First-principles data

Compound	Space group	Case	Functional	Result
Ba2SrBi2	P-3m1	-	DFT-HSE06	calculated smallest direct gap 0.526 eV
Ir2CuZn	P4mm	uniaxial strain ∥ [100]: -1.5%	DFT-HSE06	calculated band gap 0.00 eV